Rb2NaScCl6 (Fm-3m): calculated and measured properties

Lattice constant a. Calculations give 10.45 Å with hybrid DFT (HSE06). Experiment gives 10.364 Å (elpasolite (cubic K2NaAlF6 type), powder X-ray diffraction).